crystal & space group & functional & remark & mixing energy relative to GeO$_{2}$ and TiO$_{2}$ in the P42/mnm structure [meV atom⁻¹] \\
\hline
TiGe$_{3}$O$_{8}$ & Immm, no. 71 & rigid-ion Morse (force field) & doubtful: the cell and its end members may not have kept one structure & 8.371 \\